Calculated properties

K2Cd3Ga3 intermetallic in R3m, No. 160 by PET-MAD-S 1.6 (machine-learned potential) => lowest optical phonon frequency at Γ (imaginary shown as negative) 19.45 cm-1
Pd4GeSi in C2/m, No. 12 by MACE-MPA-0 (machine-learned potential) => lowest optical phonon frequency at Γ (imaginary shown as negative) 17.78 cm-1
BiBaO2Cl in Cmcm, No. 63 by PET-MAD-S 1.6 (machine-learned potential) => lowest optical phonon frequency at Γ (imaginary shown as negative) 75.37 cm-1
Li3LaPAs in P3m1 by DFT-PBE => lowest optical phonon frequency at Γ (imaginary shown as negative) 105.5 cm-1
BiInPBr, ultrathin sheet, strained +4% along both in-plane axes by MS2 => lowest optical phonon frequency at Γ (imaginary shown as negative) 56.90 cm-1
GeSiO4 in F-43m, No. 216 by DFT-PBEsol => lowest optical phonon frequency at Γ (imaginary shown as negative) -126.8 cm-1
scandium indium nitride ScInN2 in R-3m, No. 166 by PET-OMAD-S (machine-learned potential) => lowest optical phonon frequency at Γ (imaginary shown as negative) 145.9 cm-1
FeCoPtNi intermetallic in Pmmm, No. 47 by DFT-PBE => lowest optical phonon frequency at Γ (imaginary shown as negative) 128.2 cm-1
CaMgSn2 in P4/mmm by PET-OMat-S (machine-learned potential) => lowest optical phonon frequency at Γ (imaginary shown as negative) 32.97 cm-1
hafnium tungsten niobium nitride HfWNb2N4 in P2/m, No. 10 by PET-OMat-S (machine-learned potential) => lowest optical phonon frequency at Γ (imaginary shown as negative) -242.5 cm-1
titanium silicide TiSi in Cmmm, No. 65, (001) in-plane biaxial strain of +4.5%, no out-of-plane cell relaxation by DFT-PBE => lowest optical phonon frequency at Γ (imaginary shown as negative) 86.31 cm-1
rock-salt InN in Fm-3m, No. 225, (001) in-plane biaxial strain of +2.4%, no out-of-plane cell relaxation by RPBE => lowest optical phonon frequency at Γ (imaginary shown as negative) 157.4 cm-1